Calculated properties

formula & symmetry & theory & result \\
\hline
PuCa2Cs3O6 & C2/m & HSE06 & theoretical least direct gap 2.97 eV \\
FeTlRb2F6 & P21/c & HSE06 & theoretical least direct gap 4.03 eV; theoretical band gap with spin-orbit coupling 4.00 eV \\